Simulation summary

monoclinic VSCl (No. 12)
functional: PBEsol
average DOS within approximately ±0.2 eV of the Fermi level: 0.554 states/eV per atom
spin polarization around the Fermi energy: -27.47 %
maximum local spin moment: 0.506 μB

C54 titanium disilicide, -1.2% biaxial strain in the (001) plane
functional: MS-PBEl
average DOS within approximately ±0.2 eV of the Fermi level: 0.352 states/eV per atom
energy relative to the unstrained structure: 4.082 meV per atom
avg. in-plane stress (+ = tension): -4.101 GPa

hexagonal SrAuAs (No. 187)
functional: HISS
average DOS within approximately ±0.2 eV of the Fermi level: 0.022 states/eV per atom

Sr2MgAl (R3m)
functional: r2SCAN
average DOS within approximately ±0.2 eV of the Fermi level: 0.839 states/eV per atom
⟨vF⟩: 3.625 10⁵ m/s
unscreened plasma energy averaged over polarisation directions: 3.200 eV
Drude plasma frequency for light polarized in the basal plane: 2.839 eV
unscreened plasma frequency along c: 3.820 eV
ρ0λ averaged over transport directions: 20.61 10⁻¹⁶ Ω m²

hexagonal ScZrZn6 (No. 187), on the lattice of YZrZn6
functional: AM05
average DOS within approximately ±0.2 eV of the Fermi level: 0.461 states/eV per atom

monoclinic Au4CuIn (No. 12)
functional: PBEsol
average DOS within approximately ±0.2 eV of the Fermi level: 0.306 states/eV per atom
unscreened plasma energy averaged over polarisation directions: 8.082 eV
ρ0λ averaged over transport directions: 8.939 10⁻¹⁶ Ω m²

trigonal Mg2Y3Al (No. 164), on the lattice of Mg2Y3In
functional: HSE06
average DOS within approximately ±0.2 eV of the Fermi level: 0.696 states/eV per atom

monoclinic NbV2Al3 (No. 12)
functional: LDA
average DOS within approximately ±0.2 eV of the Fermi level: 0.581 states/eV per atom

cubic NbPt2 (No. 227), on the lattice of NbCo2
functional: SG4
average DOS within approximately ±0.2 eV of the Fermi level: 0.728 states/eV per atom

tetragonal AgCuGa2 (No. 139)
functional: r2SCAN
average DOS within approximately ±0.2 eV of the Fermi level: 0.309 states/eV per atom
⟨vF⟩: 11.05 10⁵ m/s
unscreened plasma energy averaged over polarisation directions: 9.341 eV
Drude plasma frequency for light polarized in the basal plane: 9.652 eV
unscreened plasma frequency along c: 8.686 eV
ρ0λ averaged over transport directions: 7.324 10⁻¹⁶ Ω m²

TaVN (P-3m1), on the lattice of TaNbN
functional: LAK
average DOS within approximately ±0.2 eV of the Fermi level: 0.728 states/eV per atom

Ta2Ti2GeSi (P4mm), +1.5% shear strain between [110] and [001]
functional: HSE06
average DOS within approximately ±0.2 eV of the Fermi level: 0.405 states/eV per atom
energy relative to the unstrained structure: 0.416 meV per atom
tangential stress: 0.875 GPa

WC-type tantalum(III) nitride, +0.75% biaxial strain in the (10-10) plane
functional: PBEsol
average DOS within approximately ±0.2 eV of the Fermi level: 0.033 states/eV per atom
energy relative to the unstrained structure: 2.944 meV per atom
avg. in-plane stress (+ = tension): 5.913 GPa

trigonal Hf2TaW2N5 (No. 156), on the lattice of Ti2TaW2N5
functional: HSE06
average DOS within approximately ±0.2 eV of the Fermi level: 0.194 states/eV per atom

hexagonal Zr4RuAlN2 (No. 187)
functional: PBEsol
average DOS within approximately ±0.2 eV of the Fermi level: 0.478 states/eV per atom
modulus of rigidity (Hill average): 94.17 GPa
Young's modulus E in the Hill approximation: 239.4 GPa
elastic stiffness constant C11: 317.1 GPa
elastic stiffness constant C12: 95.76 GPa
elastic stiffness constant C13: 107.7 GPa

NiCu (Amm2)
functional: PBEsol
average DOS within approximately ±0.2 eV of the Fermi level: 1.215 states/eV per atom
spin polarization around the Fermi energy: -43.00 %
maximum local spin moment: 0.251 μB
unscreened plasma energy averaged over polarisation directions: 3.980 eV
ρ0λ averaged over transport directions: 10.25 10⁻¹⁶ Ω m²

Cd3STe2 (P-3m1)
functional: PBEsol
average DOS within approximately ±0.2 eV of the Fermi level: 0.320 states/eV per atom

hexagonal SrAgBi (No. 187)
functional: HSE06
average DOS within approximately ±0.2 eV of the Fermi level: 0.100 states/eV per atom

tetragonal LaAg2Al2 (No. 139), +2% uniaxial strain along [110]
functional: r²SCAN+D3(BJ)+SOC
average DOS within approximately ±0.2 eV of the Fermi level: 0.532 states/eV per atom
energy relative to the unstrained structure: 1.775 meV per atom
applied uniaxial stress (σ > 0 for tension): 1.358 GPa

B20 PtAl (No. 198), +1.6% biaxial strain in the (111) plane, other dimensions held
functional: r2SCAN
average DOS within approximately ±0.2 eV of the Fermi level: 0.206 states/eV per atom
energy relative to the unstrained structure: 10.30 meV per atom
avg. in-plane stress (+ = tension): 6.753 GPa

PtNiAl2 (Cm)
functional: PBEsol
average DOS within approximately ±0.2 eV of the Fermi level: 0.225 states/eV per atom
⟨vF⟩: 6.615 10⁵ m/s
modulus of rigidity (Hill average): 62.95 GPa
Young's modulus E in the Hill approximation: 168.7 GPa
unscreened plasma energy averaged over polarisation directions: 4.713 eV
ρ0λ averaged over transport directions: 17.04 10⁻¹⁶ Ω m²

BaMg2Au (Cmcm)
functional: PBEsol
remark: doubtful
average DOS within approximately ±0.2 eV of the Fermi level: 0.529 states/eV per atom

orthorhombic CaLaIn4 (No. 44), -3% uniaxial strain along [100], other dimensions held
functional: r²SCAN+D3(BJ)-ATM
average DOS within approximately ±0.2 eV of the Fermi level: 0.489 states/eV per atom
energy relative to the unstrained structure: 8.301 meV per atom
applied uniaxial stress (σ > 0 for tension): -3.316 GPa

monoclinic InAl3N2As2 (No. 8), on the lattice of GaAl3N2As2
functional: HSE06
average DOS within approximately ±0.2 eV of the Fermi level: 0.012 states/eV per atom